Task: estimate the harmonic transition-state theory on r2SCAN+rVV10//rev-vdW-DF2 result for the reaction CH2C(CH2)N* → CH2CN* + CH2* on Si-terminated CoSi2(111) (remark: the same calculation in rev-vdW-DF2 missed its lab check on barriers).
Answer: log10(k$_f$/s⁻¹) at 200 °C -3.9, log10(k$_f$/s⁻¹) at 300 °C -0.8, log10(k$_f$/s⁻¹) at 400 °C 1.4 and log10 of the reverse reaction rate per site in s⁻¹ at unit coverages and 300 °C 4.0

Task: estimate the harmonic transition-state theory on RPBE//rev-vdW-DF2 result for CHCHCHCHCHCHCC* → CHCHCHCC* + CHCHCH* on Cu(111).
Answer: log10(k$_f$/s⁻¹) at 200 °C -0.1, log10(k$_f$/s⁻¹) at 300 °C 2.2, log10(k$_f$/s⁻¹) at 400 °C 3.8 and log10 of the reverse reaction rate per site in s⁻¹ at unit coverages and 300 °C 9.2